Compound; Space group; Case; Functional; Remark; Result
HF-adsorbed a-InGaZnO4 (0.9 HF/nm², initially bare surface); -; cell area 1.16 nm²; r2SCAN+rVV10; "from a provisional projection; one patch of a glass that a learned potential made"; "⟨ICOHP⟩ of intact In–O back bonds, before modification, surface In sites taking up 1 added F -4.69 eV; ⟨ICOHP⟩ of intact In–O backbonds, after modification, surface In with 1 added F -4.23 eV"
a single Ru adatom on W(110) under 1.5% of biaxial tension; -; -; transition-state theory on PBEsol with r2SCAN+rVV10's prefactor; not checked against measurements; "surface-diffusion hop rate per path, lowest-barrier direction, 25 °C 0.0038 s⁻¹; surface-diffusion hop rate per path, lowest-barrier direction, 100 °C 3.3 s⁻¹; surface-diffusion hop rate per path, lowest-barrier direction, 250 °C 7400 s⁻¹; surface-diffusion hop rate per path, lowest-barrier direction, 400 °C 540000 s⁻¹"
amorphous indium-zinc oxide (1:3 In:Zn); -; O atom (bonded to 1 In and 3 Zn at 1.95 to 2.09 Å), no defects, quench #2; r2SCAN with semicore states; "such values missed their lab check; a learned potential made the glass"; ¹⁷O quadrupolar coupling constant C_Q -1.74 MHz
ionizing collision of an electron with a free ZnS molecule yielding Zn + S⁺ + 2e; -; -; CCSD(T)//ωB97X-D3(BJ); not checked against measurements; minimum energy thermochemically required for the reaction at 0 K 11.66 eV
BuSH adsorbed on bare TiN(100); -; non-dissociative adsorption, θ = 0.86 nm⁻²; vdW-DF2; -; shortest bond from adsorbate S to surface Ti 2.81 Å
HCN_ad → CH_ad + N_ad on TiSi2(021) (C49 phase, Si termination, axes b > c > a); -; -; harmonic transition-state theory on rev-vdW-DF2; this method missed its lab check on barriers; "log10(kf/s⁻¹) at 200 °C 5.4; log10(kf/s⁻¹) at 300 °C 6.7; log10(kf/s⁻¹) at 400 °C 7.7; lg(k_rev/s⁻¹) at 300 °C, site-normalised, unit coverages -3.6; log10 of the reaction probability per gas-surface collision at 300 °C 0.0"
Ni_Pt point defect in suspended monolayer 1T-PtSe2; -; -; HSE06 hybrid DFT; such sites, shapes and spins missed their lab check; "net spin polarization N_↑ − N_↓ in the -2 charge state 2 Bohr magnetons; distance from Ni to the nearest Se atom, charge state q = -2 2.56 Å; Bader net charge on nickel in charge state -2 0.74 e"
isolated Se⁰–Tl⁰ atom pair; -; lowest-energy electronic solution found, vs. two non-interacting atoms; scalar-relativistic r2SCAN; "not checked against measurements; lacks spin-orbit coupling, which matters here"; "potential energy of interaction with the atoms 1.1 Å apart 146.2 eV; potential energy of interaction with the atoms 1.2 Å apart 92.97 eV; potential energy of interaction with the atoms 1.3 Å apart 59.52 eV; potential energy of interaction with the atoms 1.4 Å apart 37.99 eV; potential energy of interaction with the atoms 1.5 Å apart 23.86 eV; potential energy of interaction with the atoms 1.6 Å apart 14.47 eV"
trigonal Ta2N; #162; molybdenum diffusion via vacancies, substituting for Ta, as a complex with a vacant Ta site; optB86b-vdW on r2SCAN geometries; "not checked against measurements; activation energies built on it missed their lab check"; "activation energy for migration within the (001) plane 3.56 eV; upper-bound activation energy for migration in three dimensions 4.32 eV; energy of the highest solute–vacancy exchange transition state above the lowest-energy solute–vacancy pair 3.37 eV"
single Cu adatom on hydroxylated α-Al2O3(0001), with 15.3 bridging OH per nm²; -; adsorption only, no surface reaction; r2SCAN+rVV10; this method missed its lab check; energy gain on adsorption of an isolated atom, E(slab) + E(free atom) − E(adatom/slab) 1.10 eV
cubic C; #227; Mg_i center; r2SCAN meta-GGA; a lower state may be missing; "number of unpaired electrons per defect of charge +2 0.0; number of unpaired electrons per defect of charge +1 1; number of unpaired electrons per defect of charge 0 0.0; μ_Mg in the PAW sphere at defect charge state q = +1 0.03 Bohr magnetons"
dissociative ionization of gas-phase SiOI by electron impact to give SiI⁺ + O + 2e⁻; -; -; ωB97M-V//ωB97X-D3(BJ); not checked against measurements; minimum energy thermochemically required for the reaction at 0 K 12.70 eV